Relaxed structures from a DFT study of the aqueous cleavage of the W-N bond of WO2(OH)-NHWO2OH (a cluster model of the oxidised surface of a nitride of W) by H3PO4; 3 further explicit waters

They can include metastable forms and fragments. Learned potentials proposed many of the starting structures.

The reactants' complex (12 H, 1 N, 13 O, 1 P and 2 W atoms, singlet), relaxed in B3LYP-D4 in a continuum of water:
29
pbc="F F F"
O -1.091 -1.517 1.55
W -1.91 -1.54 -0.022
O -1.384 -2.919 -0.971
O -3.638 -1.606 0.181
N -1.358 0.219 -0.983
W -1.759 2.216 -0.049
O -3.194 1.635 0.72
O -2.301 2.876 -1.551
O -1.349 3.846 0.861
O 1.936 0.924 0.844
P 2.188 -0.515 0.54
O 1.708 -0.853 -0.902
O 1.539 -1.53 1.541
O 3.738 -0.787 0.675
O -0.582 1.317 1.668
O 1.262 -3.275 -1.459
O 0.4 2.359 -0.817
H 4.03 -1.696 0.484
H -0.354 0.131 -1.202
H -1.153 3.813 1.813
H 1.406 -3.49 -2.394
H 1.577 -1.855 -1.151
H 0.528 -1.559 1.554
H 0.396 1.222 1.525
H -0.88 0.436 1.973
H -1.834 0.265 -1.894
H 0.281 -3.279 -1.329
H 0.7 3.278 -0.913
H 1.098 1.885 -0.29

An intermediate (12 H, 1 N, 13 O, 1 P and 2 W atoms, singlet), relaxed in B3LYP-D4 in a continuum of water:
29
pbc="F F F"
O -0.942 0.466 -2.703
W 0.505 -0.512 -2.97
O 0.199 -2.219 -2.643
O 1.025 -0.321 -4.622
N 1.966 0.172 -1.695
W 1.378 0.739 0.529
O 3.028 0.678 1.007
O 0.478 1.044 1.988
O 0.983 2.413 -0.3
O -0.465 -3.184 -0.319
P -0.464 -2.025 0.73
O -1.752 -1.278 0.844
O 0.716 -1.086 0.296
O -0.058 -2.746 2.053
O -2.438 0.674 -0.632
O -1.701 2.972 0.234
O 0.206 -1 3.933
H -0.733 2.942 0.068
H 2.468 0.964 -2.117
H 1.478 2.774 -1.053
H -0.254 -2.871 -1.26
H 0.014 -2.11 2.852
H -0.593 -0.877 4.47
H -1.879 0.572 -1.478
H -2.154 -0.092 -0.007
H -1.793 3.087 1.193
H -2.171 1.576 -0.219
H 2.67 -0.569 -1.575
H 0.285 -0.182 3.395

An intermediate (12 H, 1 N, 13 O, 1 P and 2 W atoms, singlet), relaxed in B3LYP-D4 in a continuum of water:
29
pbc="F F F"
O 2.038 1.508 0.791
W 1.294 0.323 1.864
O -0.391 1.053 2.181
O 2.035 0.387 3.42
N 0.304 -1.451 1.315
W -0.028 -2.126 -0.969
O 1.717 -1.962 -1.057
O -0.491 -2.654 -2.55
O -0.322 -3.763 -0.022
O -2.882 0.159 -2.039
P -1.945 -0.043 -0.776
O -0.439 -0.109 -1.268
O -2.176 1.04 0.231
O -2.078 -1.512 -0.353
O -1.132 3.465 -0.655
O 2.829 -1.071 1.147
O 0.885 2.112 -1.412
H 2.58 -1.447 0.248
H 0.817 -2.258 1.685
H -0.948 4.076 0.077
H -3.134 1.082 -2.224
H -1.091 1.118 1.459
H 0.419 1.221 -1.515
H -0.614 -1.479 1.766
H 1.441 1.958 -0.571
H 3.707 -0.663 1.056
H 0.12 2.753 -1.126
H -1.622 2.709 -0.256
H -0.89 -4.426 -0.448

An intermediate (12 H, 1 N, 13 O, 1 P and 2 W atoms, singlet), relaxed in B3LYP-D4 in a continuum of water:
29
pbc="F F F"
O 1.637 1.567 1.079
W 0.938 0.167 2.178
O -0.678 0.8 2.364
O 1.599 0.133 3.766
N 0.251 -1.664 1.534
W 0.172 -2.158 -0.88
O 1.911 -2.02 -0.776
O -0.121 -2.507 -2.545
O -0.227 -3.85 -0.098
O -2.482 0.342 -2.1
P -1.801 -0.15 -0.806
O -0.239 -0.137 -0.919
O -2.281 0.825 0.31
O -2.036 -1.629 -0.535
O 0.094 3.233 -0.681
O 2.77 -0.936 1.459
O -1.719 2.676 -2.634
H 2.657 -1.341 0.556
H 0.839 -2.435 1.868
H 0.567 2.579 -0.124
H -2.206 1.323 -2.374
H -1.726 0.835 1.152
H -1.25 2.713 -3.483
H -0.694 -1.842 1.886
H 2.588 1.625 0.889
H 3.61 -0.448 1.465
H -1.033 2.868 -1.939
H -0.289 3.861 -0.05
H -0.853 -4.43 -0.562

An intermediate (12 H, 1 N, 13 O, 1 P and 2 W atoms, singlet), relaxed in B3LYP-D4 in a continuum of water:
29
pbc="F F F"
O -1.293 3.555 2.147
W -1.304 1.65 1.894
O -2.541 1.293 0.711
O -2.025 1.259 3.411
N -0.439 -0.329 1.643
W 1.207 -1.15 0.412
O 2.169 0.202 0.973
O 1.467 -2.408 1.569
O 2.23 -1.758 -1.062
O -0.963 -1.398 -3.023
P -0.917 -0.855 -1.563
O 0.174 0.18 -1.299
O -2.359 -0.287 -1.389
O -0.555 -1.97 -0.561
O -0.095 2.338 0.074
O 0.792 1.762 2.693
O 1.224 -2.793 -3.404
H 1.466 1.299 2.127
H -0.106 -0.563 2.585
H 0.795 2.688 0.24
H -0.156 -1.956 -3.266
H -2.482 0.334 -0.605
H 1.749 -2.584 -4.195
H -1.252 -0.94 1.509
H -0.945 4.116 1.435
H 1.121 2.664 2.85
H 1.097 -3.756 -3.422
H 0.015 1.595 -0.586
H 1.927 -2.188 -1.899

An intermediate (12 H, 1 N, 13 O, 1 P and 2 W atoms, singlet), relaxed in B3LYP-D4 in a continuum of water:
29
pbc="F F F"
O -2.185 0.039 0.35
W -1.222 0.302 1.773
O -2.148 0.051 3.214
O -0.767 -1.823 1.891
N 0.929 0.226 1.621
W 1.897 0.663 -0.33
O 3.597 0.446 -0.592
O 1.097 1.032 -1.821
O 1.961 2.418 0.405
O 0.122 -1.894 -2.526
P 0.699 -2.423 -1.179
O 1.468 -1.31 -0.446
O 1.769 -3.454 -1.738
O -0.313 -3.065 -0.282
O -0.349 3.773 -0.147
O -1.038 2.156 1.829
O -1.948 -0.411 -2.353
H -1.436 -2.323 2.387
H 1.295 0.915 2.287
H 1.19 3.013 0.237
H -0.721 -1.306 -2.46
H -0.587 -2.337 1.021
H 1.258 -0.695 1.927
H -0.503 4.722 -0.011
H -0.675 3.574 -1.04
H 2.264 -3.938 -1.054
H -0.838 2.755 1.053
H -2.749 -0.887 -2.623
H -2.069 -0.221 -1.394

An intermediate (12 H, 1 N, 13 O, 1 P and 2 W atoms, singlet), relaxed in B3LYP-D4 in a continuum of water:
29
pbc="F F F"
O 1.623 3.033 1.923
W 0.532 1.456 1.87
O -1.049 1.98 1.349
O 0.381 1.234 3.573
N 0.07 -0.625 1.41
W 0.529 -1.869 -0.335
O 2.092 -1.106 -0.489
O 0.875 -3.292 0.585
O 0.24 -2.703 -2.042
O -2.031 0.468 -3.208
P -1.951 0.265 -1.637
O -0.542 -0.22 -1.253
O -2.11 1.728 -1.07
O -3.043 -0.67 -1.239
O 1.07 1.703 -0.361
O 2.518 0.403 1.73
O -1.66 -2.421 0.132
H 3.283 1.003 1.741
H 0.47 -1.156 2.193
H 1.993 1.534 -0.61
H -1.375 1.082 -3.584
H -1.741 1.863 -0.147
H -2.333 -1.876 -0.37
H -0.943 -0.686 1.555
H 1.872 3.459 1.086
H 2.612 -0.17 0.927
H -1.854 -3.356 -0.042
H 0.526 1.082 -0.906
H -0.053 -2.143 -2.78

The products' complex (12 H, 1 N, 13 O, 1 P and 2 W atoms, singlet), relaxed in B3LYP-D4 in a continuum of water:
29
pbc="F F F"
O 2.891 1.359 2.908
W 1.924 0.729 1.626
O 2.3 1.397 -0.204
O 0.53 -0.088 2.288
N 0.657 2.542 1.597
W -2.155 0.258 -0.706
O -2.343 -1.894 -1.582
O -1.8 1.641 0.287
O -3.957 -0.162 -0.196
O 1.915 -0.302 -2.189
P 0.719 -1.221 -1.74
O 0.108 -1.983 -2.857
O -0.269 -0.259 -1.025
O 1.275 -2.22 -0.652
O -1.739 -1.05 1.149
O 2.851 -0.872 1.03
O -2.528 0.928 -2.258
H -0.9 -0.765 1.597
H -0.195 2.366 1.038
H 0.342 2.762 2.548
H 2.08 2.298 -0.487
H 1.881 -1.797 0.023
H 2.147 0.386 -1.485
H -1.648 -2.001 0.974
H -3.194 -2.073 -2.013
H 3.727 -0.775 0.619
H -1.633 -2.105 -2.236
H 1.112 3.385 1.233
H -4.096 -0.485 0.71

The reactants' complex (12 H, 1 N, 13 O, 1 P and 2 W atoms, singlet), relaxed in B3LYP-D4 in a continuum of water:
29
pbc="F F F"
O -0.692 -2.158 1.312
W -1.78 -1.525 0.085
O -0.473 -1.916 -1.357
O -2.949 -2.729 -0.332
N -1.732 0.404 -0.99
W -1.098 2.329 -0.179
O -2.454 2.313 0.913
O -1.631 3.235 -1.548
O 0.119 3.639 0.527
O 2.221 0.164 0.36
P 2.5 -1.303 0.316
O 2.037 -1.994 -1.003
O 1.891 -2.08 1.535
O 4.052 -1.533 0.408
O -2.926 -0.456 1.187
O -0.019 1.106 1.417
O 0.71 1.561 -1.317
H 4.352 -2.46 0.389
H -1.24 0.29 -1.879
H 0.582 3.421 1.352
H -0.51 0.52 2.013
H 1.02 -1.964 -1.178
H 0.879 -2.128 1.521
H -0.72 -1.8 -2.288
H -2.855 0.515 1.295
H -2.713 0.587 -1.238
H 0.843 0.669 1.186
H 1.223 2.29 -1.706
H 1.361 1.006 -0.802
